langasite-type Al3NbO14Si2Sr3, (10-10) face, top layer O, then Sr, from the bulk band edges | r2SCAN | EA: 2.56 eV
LaTiSbO6 (space group P312), (11-20) surface, ending in 2 O over O, from the bulk band edges | r2SCAN | EA: 4.06 eV
Nd3MnAlS7 (space group P63), (11-20) surface, ending in Nd over NdS2, from the bulk band edges | r2SCAN (remark: 4f levels left out) | EA: 2.07 eV
AgInSSe (space group I2_12_12_1, no. 24), (101) face, top layer Se, then In, from the bulk band edges | r2SCAN+rVV10 | EA: 5.16 eV
Fe2O9Se3 (space group P6_3/m, no. 176), (11-22) face, top layer O (out of SeO), then 2 O (out of 3 O), SeO, 2 Fe (out of Fe2SeO), SeO (out of Fe2SeO), O (out of 3 O), Se (out of SeO) and O, from the bulk band edges | HSE06 | EA: 3.94 eV
As2Eu3S8 (space group R-3c, no. 167), (0001) face, top layer As, then 3 S, from the bulk band edges | HSE06 | EA: 4.30 eV
IrO6SrTe (space group P312, no. 149), (0001) face, top layer half a layer of IrTe, then 3 O, from the bulk band edges | r2SCAN | EA: 5.18 eV
AsBBa3S7 (space group Pnma, no. 62), (010) face, top layer half a layer of S, then half a layer of S and Ba3BAsS3, from the bulk band edges | r2SCAN+rVV10 | EA: 4.18 eV
In2O6Sr3 (space group I4/mmm, no. 139), (103) face, top layer Sr, then 2 O, from the bulk band edges | HSE06 | EA: 1.64 eV
Cu2O4Y (space group I4_1/a, no. 88), (110) face, top layer half a layer of Y, then O, from the bulk band edges | r2SCAN | EA: 4.18 eV
euclase (AlBeHO5Si), (001) face, top layer H, then O, from the bulk band edges | HSE06 | EA: 1.37 eV
K2PtBr4 (space group P4/mmm), (111) surface, ending in Br over K2PtBr2, from the bulk band edges | HSE06 | EA: 3.77 eV
HP2-S2Si, (100) face, top layer half a layer of Si, then 0.5 S (out of 2 S), 1.5 S (out of 2 S), half a layer of Si and S, from the bulk band edges | r2SCAN | EA: 3.44 eV
Ag2F7FeZn weberite, (101) face, top layer 2 F, then F, from the bulk band edges | r2SCAN+U | EA: 4.95 eV
LiHF2 (space group R-3m), (11-20) surface, ending in LiHF2 over LiHF2, from the bulk band edges | HSE06 | EA: -0.21 eV
Ba3Sb4 (space group Fdd2), (130) surface, ending in Sb over Sb and 3 Ba, from the bulk band edges | HSE06 | EA: 3.17 eV
Ba2F5O8Si2Y3 (space group Pba2, no. 32), (100) face, top layer F, then O, from the bulk band edges | HSE06 | EA: 0.85 eV
F6MnSn (space group R-3, no. 148), (0001) face, top layer half a layer of Mn, then 3 F, from the bulk band edges | r2SCAN+U | EA: 5.34 eV
stannite Cu2GeS4Zn, (101) face, top layer half a layer of Zn, then S, from the bulk band edges | r2SCAN | EA: 4.29 eV
Cd2MgO3 (space group Cmc2_1, no. 36), (310) face, top layer O, then MgCd2O2, from the bulk band edges | r2SCAN | EA: 4.70 eV
B6Ba6O18SrZr (space group R-3, no. 148), (02-21) face, top layer B, then O, from the bulk band edges | HSE06 | EA: 0.04 eV
Ba2O5Y2 (space group C2/m, no. 12), (010) face, top layer Ba2O5Y2, then Ba2O5Y2, from the bulk band edges | HSE06 | EA: 0.04 eV
PKU-5 (Al4B6O15), (11-20) surface, ending in B over O, from the bulk band edges | r2SCAN | EA: 2.33 eV
CaSe6Sr5 (space group C2/m, no. 12), (010) face, top layer Sr2Se2, then SrCaSe2, from the bulk band edges | r2SCAN+rVV10 | EA: 2.14 eV
BiIrS (space group P2_13, no. 198), (110) face, top layer S, then Ir, from the bulk band edges | HSE06 | EA: 3.81 eV
spinel Ge3N4, (111) face, top layer half a layer of Ge, then Ge and 4 N, from the bulk band edges | r2SCAN | EA: 3.42 eV
O10SrV4 (space group P-1, no. 2), (01-1) face, top layer O (out of VO), then V (out of VO) and O, from the bulk band edges | r2SCAN+U | EA: 4.38 eV
AlS3Y (space group Pnma, no. 62), (121) face, top layer S (out of 3 S), then 2 S (out of 3 S) and S, from the bulk band edges | HSE06 | EA: 3.38 eV
GaMg2N4P (space group Pmn2_1, no. 31), (010) face, top layer 2 Mg, then 2 N, from the bulk band edges | r2SCAN | EA: 1.37 eV
Ag2Ba2CoO2Se2 (space group I4/mmm, no. 139), (001) face, top layer half a layer of Ag, then Se, from the bulk band edges | r2SCAN | EA: 4.02 eV
Ca5AgO6 (space group C2/m), (10-1) surface, ending in O over Ca5AgO4, from the bulk band edges | r2SCAN | EA: 3.62 eV
Ca2CoTeO6 (space group P21/c), (001) surface, ending in Ca2O2 over 2 O, from the bulk band edges | r2SCAN+U | EA: 1.57 eV